First-principles data

Task: estimate the ωB97M(2)//PBE0-D3(BJ) result for the gas-phase reaction MoCl6 + H2O → MoCl5(OH) + HCl (remark: not checked against measurements; the barrier from the reactants' complex may be much higher).
Answer: one-step barrier height in enthalpy at 298 K with respect to the free reactants 73.8 kJ/mol

Q: What does PW6B95-D3(BJ)//ωB97X-D3(BJ) give for the gas-phase ligand-exchange reaction Nb(CH3O)5 + Si2H6 → NbH(CH3O)4 + CH3OSiH2SiH3 (remark: not checked against measurements; the saddle lies below the separated products)?
A: The enthalpic barrier at 298 K from infinitely separated reactants along the singlet reaction path is 18.3 kJ/mol.